Within r²SCAN+rVV10 shifted to the HSE06 gap, strontium scandium arsenide (Sr3ScAs3) (Pnma, No. 62) is found to have a n(0) of 2.78, a high-frequency relative permittivity of 7.70, a real refractive index (589 nm) of 3.53, a double refraction at long wavelengths of 0.079, a birefringence at 589 nm of 0.230 and an optical absorption edge at 1 μm⁻¹ (direct transitions only) of 2.02 eV.
strontium magnesium ruthenium oxide (SrMgRu2O8) (P-3m1, No. 164) was studied in r²SCAN, where its effective mass of holes in the a–b plane equals 5.3 m0 and its hole mass parallel to the c-axis equals 20 m0.
barium silver copper fluoride (BaAg2CuF8) (I-4, No. 82) was studied in HSE06, where its size of the largest magnetic moment inside any copper atomic sphere equals 0.81 Bohr magnetons.
Ag2InS3 (Cc) was studied in r²SCAN, where its principal EFG component V_zz at the In site equals -3.42 ×10²¹ V/m², its asymmetry parameter η of the In EFG tensor equals 0.89, its magnitude of e²qQ/h at the In site equals 63.9 MHz and its In NQR frequency ν_NQR (highest line) equals 9.93 MHz.
copper aluminum selenide (CuAl2Se4) (I-42m, No. 121) was studied in r²SCAN (remark: metallic, and in good metals electrons carry most of the heat), where its Wiedemann–Franz electronic thermal conductivity at room temperature equals 13 W/m-K, its Pugh's ductility index (B/G) equals 2.16, its longitudinal sound velocity v_L equals 4.00 km s⁻¹, its transverse elastic wave velocity v_t equals 2.14 km s⁻¹, its mean sound speed equals 2.39 km s⁻¹, its θ_D equals 249 K and its lower limit of lattice thermal conductivity equals 0.56 W/m-K.
Within r²SCAN, Y6Ru2Cu intermetallic (Immm, No. 71) is found to have an ε_2^inter(3 eV) of 13 and an ε_2^inter(5 eV) of 5.5.
Within r²SCAN, PdPt12In3 (P4/mmm) is found to have a minimum palladium–platinum bond distance d_min of 2.78 Å, a nearest-neighbour spacing d(Pt–Pt) of 2.78 Å and a minimum platinum–indium bond distance d_min of 2.83 Å.
Within r²SCAN+U+rVV10, KTlV2Br8 (R-3) is found to have a conduction-band effective mass of 15.00 m0.
Within r²SCAN, titanium chromium germanide (Ti2CrGe6) (C222, No. 21) is found to have a Ge 4p orbital occupancy per atom of 2.7 and an E_F-referenced center of mass of the occupied Ge 4p partial DOS of -3.96 eV.
Within r²SCAN+U, BiNiPaO6 (P312) is found to have a principal EFG component V_zz at the Bi site of 6.59 ×10²¹ V/m², an asymmetry parameter η of the Bi EFG tensor of 0.00, a magnitude of e²qQ/h at the Bi site of 67.3 MHz, a Bi NQR frequency ν_NQR (highest line) of 11.2 MHz, a principal EFG component V_zz at the Ni site of 0.172 ×10²¹ V/m² and an asymmetry parameter η of the Ni EFG tensor of 0.01.
Ta2RuRh intermetallic (C2/m, No. 12) was studied in r²SCAN, where its N(E_F) with SOC equals 0.54 per eV per atom and its spin-orbit-corrected cohesive energy E_coh equals 7.00 eV per atom.
Within r²SCAN+rVV10, francium sodium arsenide (FrNa5As2) (Immm, No. 71) is found to have a minimum sodium–arsenic bond distance d_min of 2.81 Å and a minimum francium–sodium bond distance d_min of 3.93 Å.